Computed values

second transition structure along the aqueous reaction pathway for F⁻-mediated Nb–O scission in Nb₂O₅ modeled as a NbO(OH)₂-ONbO(OH)₂ cluster, 3 further explicit waters, etchant at 1 mol/L, a path on which the metal first binds the new group; at this point: Nb-O breaks by ωB97M-V/SMD//B3LYP-D4 -> Nb-O Wiberg bond order (bond to the leaving group) 0.04, intrinsic atomic orbital charge on the central Nb 1.86 e, intrinsic atomic orbital charge on the leaving O -0.84 e
second transition state for Nb–O bond cleavage in the Nb₂O₅ cluster model NbO(OH)₂-ONbO(OH)₂ by HF and H₃O⁺ in aqueous solution, 3 further explicit waters, etchant at 1 mol/L, its parts already together, a path on which the metal first binds the new group; at this point: Nb-O breaks by ωB97M-V/SMD//B3LYP-D4 -> Nb-O Wiberg bond order (bond to the leaving group) 0.03, intrinsic atomic orbital charge on the central Nb 1.91 e, intrinsic atomic orbital charge on the leaving O -0.77 e
third transition state (TS3) on the pathway in which HF₂⁻ attacks NbO(OH)₂-ONbO(OH)₂ (a cluster representing Nb₂O₅) in water and cleaves its Nb–O bond, 3 further explicit waters, etchant at 1 mol/L, a path on which the metal first binds the new group; at this point: H transfer by ωB97M-V/SMD//B3LYP-D4 -> Nb-O Wiberg bond order (bond to the leaving group) 0.64, intrinsic atomic orbital charge on the central Nb 1.88 e, intrinsic atomic orbital charge on the leaving O -0.86 e